DFT (r2SCAN) run on cubic boron monoarsenide, carbon in an interstitial position (Cᵢ) finished: distance from the C atom to its nearest neighbour, B (charge 0) = 1.52 Å, distance from the C atom to its nearest neighbour, B (charge -1) = 1.50 Å
DD-RSH-CAM run on Al₇BN₈ (Cm, no. 8), carbon-for-nitrogen substitution (C_N), an ordered alloy, on the 2a site with 1 B + 3 Al neighbours at a mean 1.83 Å finished: distance from the C atom to its nearest neighbour, B (charge 0) = 1.63 Å, displacement of the C atom from the lattice site (charge 0) = 0.09 Å, distance from the C atom to its nearest neighbour, B (charge -1) = 1.54 Å, displacement of the C atom from the lattice site (charge -1) = 0.07 Å
hybrid DFT (HSE06) run on c-boron nitride, carbon-for-nitrogen substitution (C_N) finished: distance from the C atom to its nearest neighbour, B (charge 0) = 1.55 Å, displacement of the C atom from the lattice site (charge 0) = 0.06 Å